First-principles data

Ni21Ga2B6 [Fm-3m, No. 225] was studied in r²SCAN (remark: the magnetic order is undecided), where its net magnetic moment μ equals 0.1 Bohr magnetons per atom.
Within G0W0 from r2SCAN, before the exciton, TiV2MoO10 [P2_1, No. 4] is found to have a one-shot GW bandgap before subtracting the exciton binding energy of 3.23 eV.